Compound & Space group & Case & Method & Near-Fermi-level density of states (DOS, window half-width ≈ 0.4 eV) [states/eV per atom] \\
\hline
Mg3Rh2NiIn3 & #189 & neutral Mg antisite on the Rh site, 27-atom cell & SOGGA & 0.465 \\
La3Co2Ge4 & C2/m & Bi substituting for Ge (3-fold site), 1 in 12 & HISS & 0.336 \\
Ti2CoCu & #225 & Cd at the Cu position, 1 in 8 & DFT (PBEsol) & 1.206 \\
SrNiGe2 & R-3m & neutral Ge vacancy, 32-atom cell & HSE06 hybrid DFT & 0.270 \\